When Y$_2$Co$_2$Ge$_2$C (C2/m, No. 12) is calculated with DFT (r2SCAN), the G is 70 GPa and the Young's modulus is 176 GPa. When CoNi6Cu (R-3m) is calculated with DFT (r2SCAN), the G is 97 GPa and the Young's modulus is 252 GPa. We ran r2SCAN+rVV10 on barium iridium oxide (Ba$_4$IrO$_6$) (R$\bar{3}$c, No. 167) and found that its G is 40 GPa and its Young's modulus is 106 GPa. When LiCu$_3$ intermetallic (I4/mmm, No. 139) is calculated with DFT (r2SCAN), the G is 43 GPa and the Young's modulus is 114 GPa. We ran DFT (r2SCAN) on Tc3FeGa4 (P4/mmm) and found that its G is 59 GPa and its Young's modulus is 159 GPa. When Hf3Te (P4/nmm) is calculated with r2SCAN+rVV10, the G is 40 GPa and the Young's modulus is 98 GPa. We ran DFT (PBEsol) on TbTa$_2$Os$_2$ intermetallic (I4/mmm, No. 139) and found that its G is 48 GPa and its Young's modulus is 132 GPa. We ran r2SCAN+rVV10 on hafnium zinc nitride (Hf$_6$Zn$_6$N) (Fd$\bar{3}$m, No. 227) and found that its G is 71 GPa and its Young's modulus is 180 GPa.